3C-AlN, under 3 GPa pressure by MEAM (force field) => enthalpy relative to the wurtzite phase 29.17 meV/atom
Mn3CoNi4 in Cmmm by GGA-PBE => a-axis length 5.296 angstrom, b-axis lattice constant 13.55 angstrom, length of lattice vector c 2.661 angstrom, density 7.973 g/cm^3, average nearest-neighbor distance 2.509 angstrom, shortest Co–X distance (X in the first shell) 2.494 angstrom
thortveitite-type In2Ge2O7, +3.6% biaxial strain parallel to (010), zero out-of-plane strain by PBE+D3 => directional harmonic mean hole mass ⟨1/mh*⟩⁻¹ 0.932 m₀
AlGaCuS4, isolated sheet by GGA-PBE => average nearest-neighbor distance 2.292 angstrom, thickness t measured between outermost atomic centres 9.322 angstrom, a-axis length 3.624 angstrom, mean Cu-site bond distance (CN = 3) 2.204 angstrom
TaTiSi2 in Cmmm, +1.6% biaxial strain in the (010) plane, other dimensions held by PET-OMAD-S (machine-learned potential) => strain-induced change in total energy 10.12 meV/atom, avg. in-plane stress (+ = tension) 6.516 GPa
Co3Pt2Ni3 in P-4m2 by LDA (VWN) => near-Fermi-level density of states (DOS, window half-width ≈ 0.2 eV) 1.284 states/eV per atom, spin polarisation near the Fermi level -53.92 %, largest single-site spin moment (m_max) 1.665 μ_B
CuInB2C2 in P-3m1, under 3 GPa pressure by GGA-PBEsol => near-Fermi-level density of states (DOS, window half-width ≈ 0.2 eV) 0.189 states/eV per atom
HgZnSSe in R3m by PET-MAD-S 1.6 (machine-learned potential) => bulk modulus K 57 GPa
Mn2PAs in P-6m2 by GGA-PBEsol => a-axis length 3.416 angstrom, length of lattice vector c 5.384 angstrom, density 6.584 g/cm^3, average nearest-neighbor distance 2.368 angstrom
Y2ZrO5 in Pnma by MACE-MPA-0 (machine-learned potential) (remark: without LO-TO splitting) => highest-frequency Γ mode without LO–TO splitting 742 cm⁻¹
AlBNAs in P-6m2, +2% uniaxial strain along [11-20] by PET-OMat-S+D3(BJ) (machine-learned potential) => cell volume per atom 15.0 Å³/atom
VNbCN in P3m1, (0001)-plane biaxial strain: -3% by GGA-PBEsol => theoretical energy gap 0.00 eV
Pb2V4O9F2 in C2/m by r²SCAN => largest single-site spin moment (m_max) 0.990 μ_B
ordered Na0.5Li0.5Br in P4/mmm by GGA-PBEsol => electron band mass 0.32 m₀
CdHg3Zn2S6 in P3m1 by GLLB-SC => electron band mass 0.10 m₀
alpha-AlPO4 by GGA-PBEsol => a-axis length 4.987 angstrom, length of lattice vector c 11.03 angstrom, density 2.557 g/cm^3, average nearest-neighbor distance 1.570 angstrom [experiment: a = 4.92, c = 10.91 Å (C8, quartz type, form stable below 800 C), density = 2.64 g/cm³ (berlinite, natural crystal)]
Au2S3 in Fdd2 by SevenNet-0 (machine-learned potential) => cell volume per atom 22.4 Å³/atom
ordered Ti0.5Hf0.5GeSi in C2 by GGA-PBEsol => density 7.581 g/cm^3, average nearest-neighbor distance 2.617 angstrom, a-axis length 4.991 angstrom, b-axis lattice constant 8.535 angstrom, length of lattice vector c 5.057 angstrom, conventional unit-cell parameter β 119.6 degrees
Ag3SI in R32 by GGA-PBE => a-axis length 7.130 angstrom, length of lattice vector c 8.444 angstrom, density 6.467 g/cm^3, average nearest-neighbor distance 2.645 angstrom, shortest Ag–X distance (X any atom) 2.564 angstrom [experiment: Ag3SI (β, Pm-3m): density = 6.86 g/cm³ (single crystal, measured density)]
ScAlO3 in R32, +1.5% biaxial strain parallel to (11-20), zero out-of-plane strain by AM05 => theoretical energy gap 4.29 eV
Y2GaN3 in I4/mmm by r²SCAN => electron band mass 0.31 m₀
W2NbC3 in P-3m1 by GGA-PBE => cell volume per atom 10.7 Å³/atom
BaPbHfZrO6 in Pmmm, +2% [010] uniaxial strain, lateral dimensions fixed by rSCAN (remark: doubtful) => directional harmonic mean hole mass ⟨1/mh*⟩⁻¹ 1.546 m₀
RuCuAl in P3m1, under 9 GPa pressure by GGA-PBEsol => lowest zone-centre optic mode frequency (negative when imaginary) 114.7 cm⁻¹
ordered Cd0.25Zn0.75S0.25Se0.75 in R3m by DFT-LDA => directional harmonic mean hole mass ⟨1/mh*⟩⁻¹ 0.240 m₀, arithmetic mean of the Voigt and Reuss shear moduli 26.51 GPa, VRH-averaged elastic modulus E 70.68 GPa, c11 112.1 GPa, c12 51.02 GPa
Ni3Fe in Pmmn, (001)-plane biaxial strain: +1% by GGA-PBE => a-axis length 4.099 angstrom, b-axis lattice constant 5.076 angstrom, length of lattice vector c 4.315 angstrom, density 8.579 g/cm^3, average nearest-neighbor distance 2.496 angstrom, shortest Ni–X distance (X in the first shell) 2.495 angstrom
FeTaSe4, isolated sheet, uniaxial strain εxx = +3.6%, x ∥ shortest lattice vector by GGA-PBE => a-axis length 3.547 angstrom, b-axis lattice constant 5.609 angstrom, average nearest-neighbor distance 2.459 angstrom, thickness t measured between outermost atomic centres 3.327 angstrom, shortest Fe–X distance (X in the first shell) 2.423 angstrom, longest Fe–X distance (X = first-shell neighbor) 2.467 angstrom
Cd3Se2Te in Cmc21, +2% biaxial strain in the (010) plane by GGA-PBEsol => cell volume per atom 30.8 Å³/atom
InSbSTe2 in R3m by PBE+D3(BJ) => theoretical energy gap 0.00 eV
ordered Ge0.5Si0.5O2 in I41md, uniaxial strain ε = -1% along [110] by MACE-MPA-0 (machine-learned potential) => strain-induced change in total energy 0.650 meV/atom, σ (uniaxial, tension positive) -2.323 GPa
Sn2PbSiO8 in C2 by HSE06@PBE => theoretical energy gap 1.75 eV
Ba2FeTaO6 in P4/mmm by GGA-PBE => formation energy from the elements -2.59 eV per atom